First-principles data

We ran r²SCAN on ordered MgSe0.25Te0.75 in I-42m (+1.6% biaxial strain in the (001) plane, other dimensions held) and found that its strain energy Es is 4.237 meV per atom and its average in-plane stress (tensile positive) is 1.294 GPa.

When CdI2-type SiS2 (-1% uniaxial strain along [11-20]) is calculated with optB88-vdW, the strain energy Es is 1.144 meV per atom and the uniaxial stress (tension positive) is -1.908 GPa.

We ran GGA-PBEsol on ordered In0.25Ga0.5Al0.25As in Amm2 (-2% uniaxial strain along [100]) and found that its strain energy Es is 3.035 meV per atom and its uniaxial stress (tension positive) is -2.045 GPa.

We ran AM05 on wurtzite ZnTe in P63mc (+1.2% shear strain between [11-20] and [0001]) and found that its strain energy Es is 0.208 meV per atom and its shear stress is 0.194 GPa.

We ran GFN1-xTB (tight binding) on ordered AlP0.5As0.5 in P3m1 (-1.2% biaxial strain in the (0001) plane) and found that its strain energy Es is 2.991 meV per atom and its average in-plane stress (tensile positive) is -1.907 GPa.

We ran GGA-PBEsol on ordered MgZn0.5Cd0.5PtO4 in Imm2 (+1% uniaxial strain along [010], other dimensions held) and found that its strain energy Es is 1.103 meV per atom and its uniaxial stress (tension positive) is 3.053 GPa.

We ran GGA-PBEsol on Na2CaHfTe4 in P2/m (-2.4% biaxial strain in the (001) plane, other dimensions held) and found that its strain energy Es is 9.036 meV per atom and its average in-plane stress (tensile positive) is -2.111 GPa.

When CdCN2 in R-3m (-0.5% biaxial strain in the (0001) plane) is calculated with r²SCAN, the strain energy Es is 0.275 meV per atom and the average in-plane stress (tensile positive) is -0.678 GPa.

When BeZn3S2Se2 in Cmm2 (-0.5% biaxial strain in the (001) plane) is calculated with PET-OMat-S (machine-learned potential), the strain energy Es is 0.302 meV per atom and the average in-plane stress (tensile positive) is -0.483 GPa.

We ran MACE-MPA-0 (machine-learned potential) on MgZnO2 in Pmn21 (+1.6% biaxial strain in the (001) plane) and found that its strain energy Es is 2.705 meV per atom and its average in-plane stress (tensile positive) is 2.099 GPa.

We ran MACE-MPA-0 (machine-learned potential) on Ag2HgCl2Br2 in C2 (+2.25% shear strain between [001] and [010]) and found that its strain energy Es is 0.305 meV per atom and its shear stress is 0.131 GPa.

We ran r2SCAN+rVV10 on ZnIn2SnN4 in I-4 (+6.75% shear strain between [100] and [001]) and found that its strain energy Es is 18.81 meV per atom and its shear stress is 6.216 GPa.

We ran r2SCAN+SOC on Sn2PbSi in P-6m2 (-2% uniaxial strain along [0001]) and found that its strain energy Es is 3.125 meV per atom and its uniaxial stress (tension positive) is -1.695 GPa.

When coloradoite (HgTe) (+1% biaxial strain in the (110) plane) is calculated with GGA-PBEsol, the strain energy Es is 1.347 meV per atom and the average in-plane stress (tensile positive) is 0.647 GPa.

We ran r²SCAN on A15 Nb3Ge in Pm-3n (+3% uniaxial strain along [001]) (remark: doubtful) and found that its strain energy Es is 2.948 meV per atom.

When BiTlF6 in R-3 (+2.4% biaxial strain in the (10-10) plane, other dimensions held) is calculated with r²SCAN, the strain energy Es is 2.855 meV per atom and the average in-plane stress (tensile positive) is 1.063 GPa.